DFT results

Task: estimate the r²SCAN result for an O atom (bonded to 4 Zn; 3.04 Å from the defect) at interstitial H (charge -1; as a hydroxyl; nearest metals Zn at 2.4 Å, Zn at 2.4 Å, Zn at 2.5 Å, Ga at 2.6 Å and Zn at 2.8 Å) in amorphous Ga-Zn oxide (Ga:Zn = 1:5) (remark: such values missed their lab check; a learned potential made the glass; metals trap two of the electrons, and in HSE06 such forms are almost never as stable as charge +1).
Answer: ¹⁷O quadrupole coupling C_Q (eQV_zz/h) 0.95 MHz and EFG asymmetry parameter η 0.54

Task: estimate the HSE06 on r²SCAN geometries result for an O atom (neighbours Zn at 1.95 Å (which has 4 O), Zn at 1.97 Å (4 O), Zn at 1.97 Å (4 O), Zn at 2.13 Å (4 O); 2.77 Å from the defect) at interstitial H (charge -1; as H on metal; nearest metals Zn at 1.7 Å, Zn at 1.8 Å, Zn at 2.9 Å, Zn at 2.9 Å and In at 3.1 Å) in amorphous InGaZnO_x (In/Ga/Zn molar ratio 5/1/6) (remark: such values missed their lab check; a learned potential made the glass; usually not the lowest form at this charge; the sign means little, as η is near 1).
Answer: ¹⁷O quadrupole coupling C_Q (eQV_zz/h) -2.77 MHz and EFG asymmetry parameter η 0.95

Q: What does LAK on r²SCAN geometries give for an O atom (bonded to 2 In and 2 Ga; to 1 In and 2 Ga without the defect; 2.95 Å from the defect) at interstitial H (charge -1; as a hydroxyl; nearest metals In at 2.6 Å, Ga at 2.8 Å, In at 2.9 Å, Ga at 3.0 Å and In at 3.1 Å) in amorphous InGaZnO_x (In/Ga/Zn molar ratio 2/3/1) (remark: such values missed their lab check; a learned potential made the glass; metals trap two of the electrons, and in HSE06 such forms are almost never as stable as charge +1; includes a lasting rearrangement of the glass)?
A: The ¹⁷O quadrupole coupling C_Q (eQV_zz/h) is 2.92 MHz.

Q: What does LAK on r²SCAN geometries give for an O atom (bonded to 1 Ga and 2 Zn; 3.81 Å from the defect) at an O vacancy holding one H (charge +1; as H on metal; the missing O was bonded to 2 Ga and 2 Zn; nearest metals Zn at 1.8 Å, Ga at 1.9 Å, Ga at 2.4 Å, Zn at 2.4 Å and Ga at 3.5 Å) in amorphous InGaZnO_x (In/Ga/Zn molar ratio 1/3/6) (remark: such values missed their lab check; a learned potential made the glass)?
A: The ¹⁷O quadrupole coupling C_Q (eQV_zz/h) is 4.19 MHz.

Q: What does LAK on r²SCAN geometries give for an O atom (bonded to 1 In, 1 Ga and 1 Zn; 3.78 Å from the defect) at an O vacancy (charge 0; the missing O was bonded to 3 In; nearest metals In at 1.9 Å, In at 1.9 Å, In at 2.3 Å, Zn at 3.5 Å and Zn at 3.5 Å) in amorphous InGaZnO_x (In/Ga/Zn molar ratio 3/1/2) (remark: such values missed their lab check; a learned potential made the glass)?
A: The ¹⁷O quadrupole coupling C_Q (eQV_zz/h) is 3.61 MHz.

Q: What does r²SCAN give for an O atom (bonded to 2 In, 1 Ga and 1 Zn; 2.81 Å from the defect) at interstitial H (charge -1; as a hydroxyl; nearest metals Zn at 2.4 Å, Ga at 2.4 Å, Zn at 2.4 Å, Zn at 2.7 Å and Ga at 3.1 Å) in amorphous InGaZnO_x (In/Ga/Zn molar ratio 2/1/3) (remark: such values missed their lab check; a learned potential made the glass; it may ionize in a larger cell; metals trap two of the electrons, and in HSE06 such forms are almost never as stable as charge +1)?
A: The ¹⁷O quadrupole coupling C_Q (eQV_zz/h) is 3.48 MHz and the EFG asymmetry parameter η is 0.07.

Q: What does r²SCAN give for an O atom (bonded to 1 In and 2 Zn; 2.72 Å from the defect) at interstitial H (charge +1; as a hydroxyl; nearest metals Zn at 2.4 Å, Ga at 2.4 Å, Zn at 2.6 Å, In at 2.7 Å and Ga at 3.3 Å) in amorphous InGaZnO_x (In/Ga/Zn molar ratio 1/1/4) (remark: such values missed their lab check; a learned potential made the glass; includes a lasting rearrangement of the glass)?
A: The ¹⁷O quadrupole coupling C_Q (eQV_zz/h) is 3.76 MHz and the EFG asymmetry parameter η is 0.80.

Q: What does LAK on r²SCAN geometries give for an O atom (bonded to 2 In and 2 Zn; 2.86 Å from the defect) at an O vacancy with one H 2.1 Å away (charge -1; as H on metal; the missing O was bonded to 2 In, 1 Ga and 1 Zn; the metals nearest to the vacant site are In at 1.3 Å, In at 2.1 Å, Ga at 2.3 Å, Zn at 2.7 Å and Ga at 3.4 Å) in a-InGaZnO4 cooled at a rate of 3 × 10¹² K/s (remark: such values missed their lab check; a learned potential made the glass; metals trap two of the electrons, and in HSE06 such forms are almost never as stable as charge +1)?
A: The ¹⁷O quadrupole coupling C_Q (eQV_zz/h) is 2.86 MHz.